Calculated properties

compound & symmetry & system & theory & remark & result \\
\hline
CdAlSbSe & R3m & (11-20) surface & the study of adsorption in HSE06 (starting from r²SCAN+rVV10's structures) & - & HSE06 ΔE_ads(O) -0.11 eV; HSE06 ΔE_ads(S) -0.31 eV; HSE06 adsorption energy of O relative to that of S 0.20 eV \\
Y₃ZrN₄ & No. 221 & (100) surface plane & the study of adsorption in HSE06 (starting from r²SCAN's structures) & - & HSE06 ΔE_ads(O) -0.731 eV \\
Mg₃CdTe₄ & No. 115 & (001) surface plane & the study of adsorption in HSE06 (starting from r²SCAN+rVV10's structures) & - & HSE06 ΔE_ads(O) 1.70 eV; HSE06 ΔE_ads(S) 0.62 eV; HSE06 adsorption energy of O relative to that of S 1.09 eV \\
zincblende AlAs & No. 216 & (110) surface plane & the study of adsorption in HSE06 (starting from r²SCAN's structures) & - & HSE06 ΔE_ads(O) 0.41 eV; HSE06 ΔE_ads(S) -0.02 eV; HSE06 adsorption energy of O relative to that of S 0.427 eV \\
NbGaSi & Cmcm & (131) surface & the study of adsorption in HSE06 (starting from r²SCAN's structures) & - & HSE06 ΔE_ads(O) -0.993 eV \\
SnTe & No. 62 & (100) surface plane & the study of adsorption in HSE06 (starting from r²SCAN+rVV10's structures) & - & HSE06 ΔE_ads(O) 1.93 eV; HSE06 ΔE_ads(S) 1.06 eV; HSE06 adsorption energy of O relative to that of S 0.87 eV \\
Cu₂GaAlTe₄ & No. 121 & (102) surface plane & the study of adsorption in HSE06 (starting from r²SCAN+rVV10's structures) & - & HSE06 ΔE_ads(O) 0.86 eV; HSE06 ΔE_ads(S) 0.27 eV; HSE06 adsorption energy of O relative to that of S 0.592 eV \\
Si₂BP & No. 122 & (102) surface plane, slab: large & the study of adsorption in HSE06 (starting from r²SCAN's structures) & - & HSE06 ΔE_ads(O) -1.15 eV \\
Zn3MoN4 & Pmn21 & (010) surface & the study of adsorption in HSE06 (starting from r²SCAN's structures) & - & HSE06 ΔE_ads(O) 2.42 eV; HSE06 ΔE_ads(S) 0.46 eV; HSE06 adsorption energy of O relative to that of S 1.96 eV \\
LaNi₃Cu₂ & No. 191 & (10-10) surface plane & the study of adsorption in HSE06 (starting from r²SCAN's structures) & - & HSE06 ΔE_ads(O) -1.90 eV; HSE06 ΔE_ads(N) -0.89 eV; HSE06 adsorption energy of N relative to that of O 1.011 eV \\
MgCN₂ & No. 166 & (01-12) surface plane & the study of adsorption in HSE06 (starting from r²SCAN's structures) & - & HSE06 ΔE_ads(O) 3.47 eV; HSE06 ΔE_ads(S) 1.79 eV \\
MgCdSn₂P₄ & No. 82 & (100) surface plane & the study of adsorption in HSE06 (starting from r²SCAN's structures) & - & HSE06 ΔE_ads(O) -0.18 eV; HSE06 ΔE_ads(S) -0.97 eV; HSE06 adsorption energy of O relative to that of S 0.79 eV \\
Nd₂GeP & No. 63 & (010) surface plane & the study of adsorption in HSE06 (starting from r²SCAN's structures) & - & HSE06 ΔE_ads(O) -1.19 eV; HSE06 ΔE_ads(S) -1.95 eV; HSE06 adsorption energy of O relative to that of S 0.76 eV \\
BeSiAsP & No. 9 & (010) surface plane, slab: large & the study of adsorption in HSE06 (starting from r²SCAN's structures) & - & HSE06 ΔE_ads(O) 0.18 eV; HSE06 ΔE_ads(S) -0.19 eV; HSE06 adsorption energy of O relative to that of S 0.36 eV \\
chalcopyrite LiInTe2 & I-42d & (110) surface & the study of adsorption in HSE06 (starting from r²SCAN's structures) & - & HSE06 ΔE_ads(O) 1.49 eV \\
SrCaGe & Pnma & (001) surface & the study of adsorption in HSE06 (starting from r²SCAN+rVV10's structures) & at this coverage & HSE06 ΔE_ads(O) -1.20 eV; HSE06 adsorption energy of O relative to that of S 1.11 eV \\